Calculated properties

formula  symmetry  case  method  remark  static relative permittivity  lab value
ilmenite-type calcium stannate  -  +1% (0001) biaxial strain  GGA-PBEsol  -  11.3  unstrained CaSnO3 (perovskite, Pnma): static permittivity 14 (ceramic, 293 K, at 1 MHz)
Ra3SrTe4  Cmmm  -  r²SCAN  -  11.7  -
rhombohedral ordered Mg0.8Zn0.2S0.6Se0.4  R3m, #160  +1% biaxial strain parallel to (0001), zero out-of-plane strain  GGA-PBEsol  -  7.7  -
rhombohedral MgLu2GeO6  R3, #146  -1.2% (0001) biaxial strain  GGA-PBEsol  -  13.3  -
chalcopyrite cadmium silicon phosphide  -  -  GGA-PBEsol  doubtful  13.4  -
BaCa2Se2S  Imm2  -  GGA-PBEsol  -  19.1  -
cubic Rb2PdH6  Fm-3m, #225  -  r2SCAN+D3(BJ)-ATM  -  5.2  -
orthorhombic bismuth phosphate  Cmcm, #63  at a pressure of 6 GPa  r²SCAN  -  35.1  -